Within DFT (r2SCAN), a CuHg2BS4(100) slab (I-4, no. 82) (thickness t = 13.6 Å) is found to have a mean NN distance of 2.105 Å, a height difference between the highest and lowest nuclei in the film of 14.08 Å and a minimum nearest-neighbour distance of 1.836 Å. A film, in (100) orientation, of BaCoSi2 (~10 Å thick, indexed on the ordered crystal's axes, outermost Ba replaced by La) was studied in DFT-PBEsol, where its mean NN distance equals 2.497 Å, its out-of-plane distance between the outermost atoms equals 7.790 Å and its dNN between a substituted site and the rest of the film equals 3.041 Å. a SrTl(110) slab (Pm-3m, no. 221) (thickness t = 14.2 Å) was studied in DFT (r2SCAN), where its mean NN distance equals 3.487 Å, its height difference between the highest and lowest nuclei in the film equals 11.64 Å and its minimum nearest-neighbour distance equals 3.480 Å. A (001) film of Au2SnBi (about 8 Å thick ({10-10} on the underlying hexagonal axes), with Sb for the outermost Bi) was studied in DFT-PBEsol, where its mean NN distance equals 2.778 Å, its out-of-plane distance between the outermost atoms equals 5.969 Å and its dNN between a substituted site and the rest of the film equals 2.830 Å.